{"formula": "GaAl7N8", "sg": "Cm", "case": "Er on Ga's site, an ordered alloy", "xc": "HSE06", "remark": "this charge state isn't settled", "distance from the Er atom to its nearest neighbour, N (charge 0) [Å]": 2.14, "displacement of the Er atom from the lattice site (charge 0) [Å]": 0.06}